{"compound": "Rh4Zn3In", "space_group": "R-3m", "method": "r2SCAN", "absorption cross section per unit volume of a small sphere in water from 400 to 700 nm [μm²/μm³]": 19, "absorption cross section per unit volume of a small sphere in water from 700 to 1350 nm [μm²/μm³]": 8.0}
{"compound": "La2ZrIrAs2O2", "space_group": "P-4m2", "method": "r2SCAN", "DOS at E_F with SOC [per eV per atom]": 0.19}
{"compound": "Ca₂PN₃", "space_group": "Cmce", "method": "r2SCAN", "bandgap (r2SCAN, SOC not included) [eV]": 3.09}
{"compound": "iron orthovanadate", "space_group": "Imma", "method": "r2SCAN+U", "average atomic basin volume of iron from Bader analysis [Å^3]": 7.5, "average atomic basin volume of vanadium from Bader analysis [Å^3]": 6.7, "average atomic basin volume of oxygen from Bader analysis [Å^3]": 12.2}
{"compound": "La₃Ni₂Ir₇ intermetallic", "space_group": "R3̄m", "method": "r2SCAN", "density of states at the Fermi level [per eV per atom]": 0.91}
{"compound": "distrontium stannate", "space_group": "Cmce", "method": "r2SCAN", "electron band mass [mₑ]": 0.41}
{"compound": "Ag2ZnSnS4", "space_group": "I-4", "method": "r2SCAN", "shear modulus μ [GPa]": 17.0, "Young's modulus of elasticity [GPa]": 46.8, "Poisson's ratio σ": 0.37, "density [g/cm^3]": 4.77, "modulus of hydrostatic compression [GPa]": 61.4, "universal anisotropic index": 0.94, "expt.": "density = 4.822 g/cm³ (pirquitasite, X-ray density, natural mineral)"}
{"compound": "HfTi₅Mn₄ intermetallic", "space_group": "P4/mmm", "method": "r2SCAN", "μ_Hf [μ_B]": 0.11}